Ba3SrTaNbO9 (space group P3m1) was studied in r2SCAN (remark: doubtful: the cell and its end members may not have kept one structure), where its formation energy referenced to the P-3m1 phases of Ba3SrNb2O9 and Ba3SrTa2O9 equals -0.253 meV per atom.